Computed values

HSE06 (partly with r²SCAN force constants) + T-matrix and Boltzmann transport predicts that carbon at the oxygen position (CO) in wurtzite ZnO (q = +4, C relaxed into a vacancy–C_i-like complex, phonon–electron scattering omitted, n_def = 1 × 10^20 cm^-3, directional avg.) (remark: the same calculation in r2SCAN missed its lab check on dopants that give free carriers; the defect's scattering is probably a little low; from a small supercell, whose images affect the defect strongly; rough, as an atom is too loosely held to be harmonic; the force constants are rough) has a lattice thermal conductivity κL at 300 K including only the force-constant perturbation of the defect of 16.4 W/(m K).

PBEsol (partly with r²SCAN force constants) + T-matrix and Boltzmann transport predicts that Ba on C's site in 4H-SiC (space group P63mc) (4H polytype, hexagonal (h) C site, charge +2, 2 unpaired electrons, no free-carrier scattering, averaged over directions) (remark: the same calculation in r2SCAN missed its lab check on dopants that give free carriers; the defect's scattering is probably a little low; leaves out scattering by the defect's spin or reorientation; rough, as it's largely extrapolated to long waves; from a small supercell, whose images affect the defect strongly; sensitive to a small gap between the defect's levels) has a lattice thermal conductivity at 300 K for a defect concentration of 1 × 10²¹ cm⁻³ of 28.5 W/(m K).

HSE06 (partly with r²SCAN force constants) + T-matrix and Boltzmann transport predicts that Cl on O's site in alpha-Ga2O3 (space group R-3c) (charge +1, no free-carrier scattering, 1e20 defects/cm³, averaged over directions) (remark: the same calculation in r2SCAN missed its lab check on dopants that give free carriers) has a lattice thermal conductivity at 300 K with defect scattering from the mass difference only of 14.6 W/(m K).

PBEsol (partly with r²SCAN force constants) + T-matrix and Boltzmann transport gives Sc on Al's site in alpha-Al2O3 (space group R-3c) (charge -1, 1 unpaired electron, no free-carrier scattering, 1e20 defects/cm³, averaged over directions) (remark: the same calculation in r2SCAN missed its lab check on dopants that give free carriers; the defect's scattering is probably a little low; leaves out scattering by the defect's spin or reorientation; sensitive to a small gap between the defect's levels) a phonon thermal conductivity kph at 300 K for a Casimir length of 20 nm of 11.1 W/(m K), a phonon thermal conductivity kph at 300 K for a Casimir length of 100 nm of 17.9 W/(m K) and a phonon thermal conductivity kph at 300 K for a Casimir length of 1000 nm of 26.3 W/(m K).

r²SCAN + T-matrix and Boltzmann transport predicts that a zinc interstitial defect (Znᵢ) in wurtzite GaN (space group No. 186) (charge state 0, orientational average) (remark: this method missed its lab check) has a κ_lat(300 K) at a defect concentration of 1×10¹⁷ cm⁻³ of 240 W/(m K), a κ_lat(300 K) at a defect concentration of 1×10¹⁸ cm⁻³ of 234 W/(m K), a lattice heat conductivity for 1 × 10¹⁹ defects per cubic centimeter at 300 K of 194 W/(m K), a lattice thermal conductivity at 300 K for a defect concentration of 1 × 10²⁰ cm⁻³ of 99.8 W/(m K) and a lattice thermal conductivity at 300 K for a defect concentration of 1 × 10²¹ cm⁻³ of 37.4 W/(m K).

r²SCAN + T-matrix and Boltzmann transport predicts that carbon at the beryllium position (CBe) in wurtzite BeO (charge state -2, off-site C (interstitial–vacancy-like), free-carrier scattering neglected, directionally averaged) (remark: this method missed its lab check on dopants that give free carriers; the defect's scattering is probably a little low) has a κ_lat(300 K) at a defect concentration of 1×10¹⁷ cm⁻³ of 353 W/(m K), a κ_lat(300 K) at a defect concentration of 1×10¹⁸ cm⁻³ of 344 W/(m K), a lattice heat conductivity for 1 × 10¹⁹ defects per cubic centimeter at 300 K of 281 W/(m K), a lattice thermal conductivity at 300 K for a defect concentration of 1 × 10²⁰ cm⁻³ of 121 W/(m K) and a lattice thermal conductivity at 300 K for a defect concentration of 1 × 10²¹ cm⁻³ of 35.2 W/(m K).

r²SCAN + T-matrix and Boltzmann transport gives a carbon interstitial defect (Cᵢ) in β-Si₃N₄ (-2 charge state, 1 × 10²⁰ defects per cm³, excluding scattering by free carriers, isotropic average) (remark: this method missed its lab check on dopants that give free carriers; the defect's scattering is probably a little low; this method makes the pure crystal's conductivity far too high) a phonon thermal conductivity kph at 300 K for a Casimir length of 20 nm of 17.3 W/(m K), a phonon thermal conductivity kph at 300 K for a Casimir length of 100 nm of 32.2 W/(m K) and a phonon thermal conductivity kph at 300 K for a Casimir length of 1000 nm of 52.5 W/(m K).

r²SCAN + T-matrix and Boltzmann transport predicts that Cl on As's site in cubic BAs (space group F-43m) (charge +2, no free-carrier scattering, 1e20 defects/cm³) (remark: this method missed its lab check on dopants that give free carriers; rough, as an atom is too loosely held to be harmonic) has a lattice thermal conductivity at 300 K with defect scattering from the mass difference only of 282 W/(m K) and a lattice thermal conductivity κL at 300 K including only the force-constant perturbation of the defect of 86.8 W/(m K).